Calculated properties

calcium zinc telluride (CaZnTe$_2$) (space group P$\bar{3}$1m) | r²SCAN+SOC (remark: doubtful: the cell and its end members may not have kept one structure) | excess enthalpy over a mechanical mixture of P63/mmc CaTe and P63/mmc ZnTe: 85.55 meV/atom
CaZn5Te6 (space group P-31m) | r²SCAN+SOC (remark: doubtful: the cell and its end members may not have kept one structure) | excess enthalpy over a mechanical mixture of P63/mmc CaTe and P63/mmc ZnTe: 42.62 meV/atom